DFT results

When the (211) surface of Nb3In in Pm-3n is calculated with r2SCAN, the surface energy is 1.92 J/m2.
We ran PBEsol on the (331) facet of Ti2WNi intermetallic in No. 225 (spin-unpolarized) and found that its surface energy is 2.72 J/m2.
We ran PBEsol on the (001) facet of barium niobium oxide (Ba2Nb4O7) in No. 139 and found that its surface energy is 0.59 J/m2.
We ran r2SCAN on InCuCo2Hf3Sb2 (021) in No. 44 (spin-unpolarized) (remark: may be polar) and found that its surface energy is 1.92 J/m2.
When the (0001) facet of magnesium gallium selenide (MgGa2Se4) in No. 166 is calculated with r2SCAN+rVV10, the surface energy is 0.12 J/m2.
We ran r2SCAN+rVV10 on the (0001) facet of aluminum titanium sulfide (Al2TiS4) in No. 164 and found that its surface energy is 0.13 J/m2.
We ran r2SCAN on the (001) surface of Sc4Zr2SiN8 in C2/m and found that its surface energy is 1.17 J/m2.
We ran r2SCAN on Ba7Sr6HgO28 (021) in No. 2 (remark: may be polar) and found that its surface energy is 0.49 J/m2.
We ran r2SCAN+rVV10 on the (010) surface of BiGaSe3 in Ama2 and found that its surface energy is 0.11 J/m2.
We ran r2SCAN on the (100) facet of lead hafnium oxide (PbHf3O8) in No. 3 (remark: perhaps lowered by a distortion) and found that its surface energy is 1.69 J/m2.
We ran r2SCAN on the (10-12) facet of zirconium cadmium oxide (Zr2CdO) in No. 194 and found that its surface energy is 1.32 J/m2.
When the (001) facet of Zr4W3Mo3Re2 intermetallic in No. 12 is calculated with r2SCAN, the surface energy is 3.09 J/m2.
We ran r2SCAN on W2Zr3Si3C (21-30) in No. 193 and found that its surface energy is 2.16 J/m2.
We ran r2SCAN on the (3-1-21) facet of hafnium tungsten oxide (HfW6O12) in No. 148 and found that its surface energy is 1.57 J/m2.
When the (0001) facet of zirconium molybdenum gallium boride (Zr3Mo2Ga3B) in No. 193 is calculated with PBEsol, the surface energy is 2.43 J/m2.
We ran r2SCAN on the (10-12) facet of magnesium hafnium nitride (MgHf2N3) in No. 164 and found that its surface energy is 1.49 J/m2.